First-principles data

gallium mononitride, Mg-on-Ga substitution paired with a Mn-on-Ga substitution (Mg_Ga–Mn_Ga), charge -1, spin 2, about Cs symmetry, nucleus: Ga with 4 N at 1.92 to 1.95 Å, 3.21 Å from the atom with the most spin, mean of 2 alike by PBEsol on HSE06 geometries → CQ(⁶⁹Ga) -3.81 MHz, spin density integrated over the atom's Voronoi cell 0.016 electrons
Sn-doped t-Hf0.5Zr0.5O2 (P42/nmc, 6.25% Sn on cation sites), epitaxially strained to the (111) plane of the polar phase at -2% biaxial strain, in its own lowest-energy orientation, single Hf15Zr15Sn2O64 SQS by r²SCAN (remark: not checked against measurements; the tetragonal cell is distorted, and is tetragonal only on average) → pseudocubic short-axis length 5.119 Å, bpc (apc ≤ bpc ≤ cpc) 5.123 Å, longest pseudocubic lattice parameter 5.307 Å